Relaxed structures from a DFT study of the etch step *PdBr + *Br → PdBr2(g) (the Pd is an adatom, and takes Br from the terrace) on Pd(111) with 1.0 Br per nm² on its terrace

They can include metastable forms and reference structures, such as a clean host or a free molecule. Learned potentials proposed many of the starting structures, and made any amorphous part.

A slab (2 Br and 65 Pd atoms, net moment 25.4 μB), relaxed in r2SCAN+rVV10 with the first 32 atoms held:
67
Lattice="11.0037 0 0 -5.5019 9.5295 0 0 0 22.5" pbc="T T F"
Pd 0 1.589 6
Pd 2.751 1.589 6
Pd 5.503 1.589 6
Pd 8.254 1.589 6
Pd -1.375 3.971 6
Pd 1.375 3.971 6
Pd 4.127 3.971 6
Pd 6.878 3.971 6
Pd -2.751 6.354 6
Pd 0 6.354 6
Pd 2.751 6.354 6
Pd 5.503 6.354 6
Pd -4.127 8.736 6
Pd -1.376 8.736 6
Pd 1.375 8.736 6
Pd 4.127 8.736 6
Pd 1.375 0.794 8.246
Pd 4.127 0.794 8.246
Pd 6.878 0.794 8.246
Pd 9.629 0.794 8.246
Pd 0 3.177 8.246
Pd 2.751 3.177 8.246
Pd 5.503 3.177 8.246
Pd 8.254 3.177 8.246
Pd -1.375 5.559 8.246
Pd 1.375 5.559 8.246
Pd 4.127 5.559 8.246
Pd 6.878 5.559 8.246
Pd -2.751 7.942 8.246
Pd 0 7.942 8.246
Pd 2.751 7.942 8.246
Pd 5.503 7.942 8.246
Pd 2.76 0.002 10.47
Pd 5.507 0.003 10.475
Pd 8.253 0.015 10.503
Pd -1.374 2.385 10.485
Pd 1.379 2.379 10.469
Pd 4.131 2.394 10.498
Pd 6.883 2.381 10.48
Pd 5.507 4.746 10.525
Pd -0.02 4.764 10.497
Pd 2.761 4.76 10.461
Pd 8.251 4.759 10.482
Pd -1.378 7.149 10.475
Pd 1.367 7.149 10.468
Pd 4.131 7.147 10.467
Pd 6.879 7.139 10.469
Pd -5.497 9.526 10.464
Pd 0.025 1.553 12.718
Pd 2.761 1.551 12.733
Pd 5.495 1.563 12.726
Pd 1.385 3.915 12.669
Pd -2.732 6.375 12.728
Pd 2.793 6.398 12.672
Pd 5.52 6.383 12.732
Pd -4.106 8.729 12.721
Pd -1.365 8.726 12.734
Pd 1.375 8.711 12.747
Pd 4.158 8.727 12.726
Pd 8.26 1.516 12.754
Pd -1.305 4.004 12.767
Pd 4.111 3.971 12.817
Pd 6.837 4.002 12.751
Pd 0.006 6.38 12.765
Br 8.265 3.167 14.7
Pd 1.56 5.45 14.719
Br 3.627 4.208 15.267

A slab (2 Br and 65 Pd atoms, net moment 25.7 μB), relaxed in r2SCAN+rVV10 with the first 32 atoms held:
67
Lattice="11.0037 0 0 -5.5019 9.5295 0 0 0 22.5" pbc="T T F"
Pd 0 1.589 6
Pd 2.751 1.589 6
Pd 5.503 1.589 6
Pd 8.254 1.589 6
Pd -1.375 3.971 6
Pd 1.375 3.971 6
Pd 4.127 3.971 6
Pd 6.878 3.971 6
Pd -2.751 6.354 6
Pd 0 6.354 6
Pd 2.751 6.354 6
Pd 5.503 6.354 6
Pd -4.127 8.736 6
Pd -1.376 8.736 6
Pd 1.375 8.736 6
Pd 4.127 8.736 6
Pd 1.375 0.794 8.246
Pd 4.127 0.794 8.246
Pd 6.878 0.794 8.246
Pd 9.629 0.794 8.246
Pd 0 3.177 8.246
Pd 2.751 3.177 8.246
Pd 5.503 3.177 8.246
Pd 8.254 3.177 8.246
Pd -1.375 5.559 8.246
Pd 1.375 5.559 8.246
Pd 4.127 5.559 8.246
Pd 6.878 5.559 8.246
Pd -2.751 7.942 8.246
Pd 0 7.942 8.246
Pd 2.751 7.942 8.246
Pd 5.503 7.942 8.246
Pd 0.003 0.001 10.476
Pd 5.509 0.011 10.491
Pd 8.259 0 10.467
Pd 1.371 2.391 10.471
Pd 4.137 2.378 10.468
Pd 6.869 2.388 10.529
Pd 9.63 2.377 10.476
Pd 0 4.768 10.48
Pd 2.743 4.767 10.473
Pd 5.506 4.766 10.477
Pd 8.256 4.756 10.479
Pd -4.121 7.141 10.473
Pd -1.381 7.14 10.497
Pd 4.141 7.139 10.503
Pd 1.383 7.15 10.47
Pd -2.746 9.525 10.469
Pd 2.73 1.533 12.668
Pd 0.015 1.587 12.746
Pd 8.285 1.567 12.733
Pd -1.33 3.955 12.731
Pd 4.147 4.003 12.675
Pd 0.041 6.348 12.734
Pd -2.674 6.381 12.748
Pd 2.739 6.357 12.744
Pd -4.127 8.738 12.718
Pd -1.345 8.731 12.73
Pd 1.395 8.727 12.726
Pd 4.118 8.755 12.729
Pd 5.506 1.571 12.826
Pd 6.911 3.915 12.752
Pd 1.378 3.974 12.774
Pd 5.46 6.401 12.752
Pd 2.94 3.032 14.732
Br 6.909 5.599 14.704
Br 4.952 1.697 15.271

A slab (2 Br and 65 Pd atoms, net moment 26.1 μB), relaxed in r2SCAN+rVV10 with the first 32 atoms held:
67
Lattice="11.0037 0 0 -5.5019 9.5295 0 0 0 22.5" pbc="T T F"
Pd 0 1.589 6
Pd 2.751 1.589 6
Pd 5.503 1.589 6
Pd 8.254 1.589 6
Pd -1.375 3.971 6
Pd 1.375 3.971 6
Pd 4.127 3.971 6
Pd 6.878 3.971 6
Pd -2.751 6.354 6
Pd 0 6.354 6
Pd 2.751 6.354 6
Pd 5.503 6.354 6
Pd -4.127 8.736 6
Pd -1.376 8.736 6
Pd 1.375 8.736 6
Pd 4.127 8.736 6
Pd 1.375 0.794 8.246
Pd 4.127 0.794 8.246
Pd 6.878 0.794 8.246
Pd 9.629 0.794 8.246
Pd 0 3.177 8.246
Pd 2.751 3.177 8.246
Pd 5.503 3.177 8.246
Pd 8.254 3.177 8.246
Pd -1.375 5.559 8.246
Pd 1.375 5.559 8.246
Pd 4.127 5.559 8.246
Pd 6.878 5.559 8.246
Pd -2.751 7.942 8.246
Pd 0 7.942 8.246
Pd 2.751 7.942 8.246
Pd 5.503 7.942 8.246
Pd 0.001 0 10.47
Pd 5.506 0.007 10.485
Pd 8.252 -0.001 10.473
Pd -1.375 2.383 10.472
Pd 1.374 2.384 10.475
Pd 4.13 2.375 10.466
Pd 6.876 2.383 10.483
Pd 0.001 4.766 10.485
Pd 2.76 4.76 10.476
Pd 5.51 4.766 10.466
Pd 8.249 4.759 10.483
Pd -4.12 7.146 10.469
Pd -1.358 7.138 10.496
Pd 1.376 7.147 10.484
Pd 4.124 7.149 10.476
Pd -2.746 9.525 10.469
Pd -0.008 1.574 12.728
Pd 2.738 1.568 12.722
Pd 8.256 1.586 12.725
Pd 1.352 3.934 12.721
Pd -1.384 3.959 12.73
Pd 4.129 3.972 12.688
Pd 6.898 3.981 12.748
Pd -2.76 6.363 12.728
Pd 2.773 6.39 12.724
Pd 5.514 6.374 12.722
Pd -4.13 8.738 12.724
Pd -1.39 8.737 12.729
Pd 1.382 8.748 12.732
Pd 4.136 8.749 12.728
Pd 5.502 1.566 12.755
Pd -0.014 6.361 12.782
Pd 2.604 4.837 14.897
Br 4.741 3.526 15.061
Br 0.546 6.087 15.189

A slab (2 Br and 65 Pd atoms, net moment 25.5 μB), relaxed in r2SCAN+rVV10 with the first 32 atoms held:
67
Lattice="11.0037 0 0 -5.5019 9.5295 0 0 0 22.5" pbc="T T F"
Pd 0 1.589 6
Pd 2.751 1.589 6
Pd 5.503 1.589 6
Pd 8.254 1.589 6
Pd -1.375 3.971 6
Pd 1.375 3.971 6
Pd 4.127 3.971 6
Pd 6.878 3.971 6
Pd -2.751 6.354 6
Pd 0 6.354 6
Pd 2.751 6.354 6
Pd 5.503 6.354 6
Pd -4.127 8.736 6
Pd -1.376 8.736 6
Pd 1.375 8.736 6
Pd 4.127 8.736 6
Pd 1.375 0.794 8.246
Pd 4.127 0.794 8.246
Pd 6.878 0.794 8.246
Pd 9.629 0.794 8.246
Pd 0 3.177 8.246
Pd 2.751 3.177 8.246
Pd 5.503 3.177 8.246
Pd 8.254 3.177 8.246
Pd -1.375 5.559 8.246
Pd 1.375 5.559 8.246
Pd 4.127 5.559 8.246
Pd 6.878 5.559 8.246
Pd -2.751 7.942 8.246
Pd 0 7.942 8.246
Pd 2.751 7.942 8.246
Pd 5.503 7.942 8.246
Pd 2.76 0.003 10.47
Pd 5.507 0.002 10.475
Pd 8.255 0.015 10.503
Pd -1.373 2.384 10.485
Pd 1.379 2.379 10.47
Pd 4.131 2.394 10.498
Pd 6.882 2.381 10.48
Pd 5.507 4.747 10.525
Pd -0.019 4.764 10.497
Pd 2.761 4.76 10.461
Pd 8.251 4.759 10.483
Pd -1.377 7.149 10.475
Pd 1.369 7.148 10.468
Pd 4.131 7.147 10.467
Pd 6.879 7.139 10.469
Pd -5.496 9.526 10.464
Pd 0.025 1.553 12.719
Pd 2.761 1.551 12.733
Pd 5.495 1.562 12.725
Pd 1.384 3.917 12.673
Pd -2.734 6.375 12.728
Pd 2.792 6.398 12.673
Pd 5.519 6.383 12.731
Pd -4.107 8.728 12.721
Pd -1.364 8.725 12.732
Pd 1.375 8.71 12.747
Pd 4.158 8.726 12.725
Pd 8.26 1.517 12.755
Pd -1.306 4.003 12.768
Pd 4.11 3.972 12.819
Pd 6.836 4.002 12.751
Pd 0.007 6.378 12.767
Br 8.262 3.17 14.705
Pd 1.563 5.454 14.722
Br 3.627 4.209 15.27

A molecule (2 Br and 1 Pd atoms, net moment 2 μB), relaxed in r2SCAN+rVV10:
3
pbc="F F F"
Pd 0.001 0.005 0.008
Br 2.257 -0.472 -0.122
Br -2.258 0.468 0.114

A slab (2 Br and 65 Pd atoms, net moment 25.7 μB), relaxed in r2SCAN+rVV10 with the first 32 atoms held:
67
Lattice="11.0037 0 0 -5.5019 9.5295 0 0 0 22.5" pbc="T T F"
Pd 0 1.589 6
Pd 2.751 1.589 6
Pd 5.503 1.589 6
Pd 8.254 1.589 6
Pd -1.375 3.971 6
Pd 1.375 3.971 6
Pd 4.127 3.971 6
Pd 6.878 3.971 6
Pd -2.751 6.354 6
Pd 0 6.354 6
Pd 2.751 6.354 6
Pd 5.503 6.354 6
Pd -4.127 8.736 6
Pd -1.376 8.736 6
Pd 1.375 8.736 6
Pd 4.127 8.736 6
Pd 1.375 0.794 8.246
Pd 4.127 0.794 8.246
Pd 6.878 0.794 8.246
Pd 9.629 0.794 8.246
Pd 0 3.177 8.246
Pd 2.751 3.177 8.246
Pd 5.503 3.177 8.246
Pd 8.254 3.177 8.246
Pd -1.375 5.559 8.246
Pd 1.375 5.559 8.246
Pd 4.127 5.559 8.246
Pd 6.878 5.559 8.246
Pd -2.751 7.942 8.246
Pd 0 7.942 8.246
Pd 2.751 7.942 8.246
Pd 5.503 7.942 8.246
Pd 0 0.02 10.503
Pd 2.752 0.002 10.476
Pd 5.503 0.019 10.503
Pd -1.375 2.383 10.481
Pd 1.373 2.385 10.468
Pd 4.131 2.385 10.467
Pd 6.877 2.382 10.482
Pd 8.252 4.748 10.506
Pd -0.004 4.765 10.474
Pd 2.751 4.763 10.49
Pd 5.507 4.766 10.473
Pd -4.123 7.149 10.464
Pd -1.377 7.148 10.463
Pd 1.375 7.15 10.467
Pd 4.13 7.151 10.468
Pd 2.752 9.527 10.469
Pd 2.753 1.518 12.691
Pd 8.254 1.568 12.717
Pd 1.379 4.033 12.703
Pd 4.129 4.034 12.7
Pd -2.75 6.357 12.73
Pd -0.011 6.379 12.719
Pd 2.753 6.388 12.73
Pd 5.516 6.38 12.72
Pd -4.121 8.697 12.732
Pd -1.379 8.696 12.732
Pd 1.383 8.718 12.73
Pd 4.12 8.719 12.731
Pd 0.003 1.532 12.764
Pd 5.502 1.531 12.763
Pd -1.394 3.985 12.761
Pd 6.9 3.984 12.763
Br 0.274 2.981 14.89
Pd 2.757 2.981 14.867
Br 5.24 2.991 14.886

A slab (2 Br and 65 Pd atoms, net moment 25.7 μB), relaxed in r2SCAN+rVV10 with the first 32 atoms held:
67
Lattice="11.0037 0 0 -5.5019 9.5295 0 0 0 22.5" pbc="T T F"
Pd 0 1.589 6
Pd 2.751 1.589 6
Pd 5.503 1.589 6
Pd 8.254 1.589 6
Pd -1.375 3.971 6
Pd 1.375 3.971 6
Pd 4.127 3.971 6
Pd 6.878 3.971 6
Pd -2.751 6.354 6
Pd 0 6.354 6
Pd 2.751 6.354 6
Pd 5.503 6.354 6
Pd -4.127 8.736 6
Pd -1.376 8.736 6
Pd 1.375 8.736 6
Pd 4.127 8.736 6
Pd 1.375 0.794 8.246
Pd 4.127 0.794 8.246
Pd 6.878 0.794 8.246
Pd 9.629 0.794 8.246
Pd 0 3.177 8.246
Pd 2.751 3.177 8.246
Pd 5.503 3.177 8.246
Pd 8.254 3.177 8.246
Pd -1.375 5.559 8.246
Pd 1.375 5.559 8.246
Pd 4.127 5.559 8.246
Pd 6.878 5.559 8.246
Pd -2.751 7.942 8.246
Pd 0 7.942 8.246
Pd 2.751 7.942 8.246
Pd 5.503 7.942 8.246
Pd 2.757 -0.001 10.474
Pd 5.506 0.001 10.481
Pd 8.26 0.001 10.469
Pd -1.375 2.383 10.468
Pd 1.381 2.388 10.492
Pd 4.131 2.38 10.467
Pd 6.866 2.372 10.502
Pd -2.748 4.767 10.463
Pd 0.001 4.77 10.475
Pd 2.751 4.767 10.47
Pd 5.506 4.765 10.475
Pd -4.121 7.146 10.463
Pd 1.381 7.147 10.481
Pd 4.114 7.138 10.503
Pd -1.357 7.159 10.505
Pd -5.499 9.528 10.468
Pd -0.021 1.572 12.731
Pd 2.704 1.558 12.698
Pd 8.279 1.59 12.73
Pd 1.332 3.941 12.71
Pd -1.395 3.967 12.721
Pd 4.198 4.006 12.692
Pd 6.918 3.992 12.729
Pd -2.745 6.351 12.728
Pd 5.546 6.369 12.73
Pd -4.134 8.712 12.719
Pd 1.401 8.742 12.716
Pd 4.145 8.75 12.73
Pd 5.557 1.617 12.763
Pd -0.014 6.362 12.759
Pd 2.809 6.378 12.767
Pd -1.369 8.71 12.763
Br 4.191 1.098 14.894
Pd 2.956 3.246 14.873
Br 1.711 5.393 14.9
